{"formula": "underdense amorphous InGaZnO₄ of density 5.24 g/cm³", "case": "O atom (bonded to 1 In and 2 Ga; 2.76 Å from the defect) at an O vacancy holding one H (charge +1; as H on metal; the missing O was bonded to 2 Ga and 1 Zn; nearest metals Ga at 1.9 Å, Zn at 2.7 Å, Ga at 3.1 Å, Zn at 3.2 Å and Ga at 3.3 Å)", "xc": "HSE06 on r2SCAN geometries", "remark": "such values missed their lab check; a learned potential made the glass", "electric quadrupole coupling constant C_Q of the O-17 nucleus [MHz]": 4.56}
{"formula": "amorphous In-Ga-O with In:Ga = 1:2", "case": "O atom (bonded to 1 In and 2 Ga; 3.95 Å from the defect) at an O vacancy (charge 0; the missing O was bonded to 1 In and 3 Ga; nearest metals In at 1.8 Å, Ga at 1.9 Å, Ga at 2.3 Å, Ga at 2.3 Å and Ga at 3.2 Å)", "xc": "HSE06 on r2SCAN geometries", "remark": "such values missed their lab check; a learned potential made the glass", "electric quadrupole coupling constant C_Q of the O-17 nucleus [MHz]": 3.16}
{"formula": "amorphous In-Zn-O with In:Zn = 1:3", "case": "O atom (bonded to 2 In and 2 Zn at 1.98 to 2.20 Å), defect-free, quenched sample 1", "xc": "LAK on r2SCAN geometries", "remark": "such values missed their lab check; a learned potential made the glass", "electric quadrupole coupling constant C_Q of the O-17 nucleus [MHz]": 2.18}
{"formula": "amorphous In-Ga-Zn-O (In:Ga:Zn = 1:4:1)", "case": "O atom (bonded to 2 In and 2 Ga; 3.78 Å from the defect) at an O vacancy (charge 0; the missing O was bonded to 1 In and 2 Ga; nearest metals Ga at 1.3 Å, Ga at 1.6 Å, In at 2.2 Å, In at 3.4 Å and Ga at 3.4 Å)", "xc": "LAK on r2SCAN geometries", "remark": "such values missed their lab check; a learned potential made the glass", "electric quadrupole coupling constant C_Q of the O-17 nucleus [MHz]": 2.08}